Ag3Mn3VSe8 (R-3m); DFT-PBEsol; lowest optical phonon at the zone centre (negative if imaginary) 31.92 cm⁻¹
Ir3Ta (No. 166); MACE-MPA-0 (machine-learned potential); lowest optical phonon at the zone centre (negative if imaginary) 88.25 cm⁻¹
C12H16Cl4N2O6Pt (No. 2), P = 2 GPa; r2SCAN+D3(BJ); lowest optical phonon at the zone centre (negative if imaginary) 52.35 cm⁻¹
S2SnSr (No. 166); DFT-r2SCAN; lowest optical phonon at the zone centre (negative if imaginary) 28.84 cm⁻¹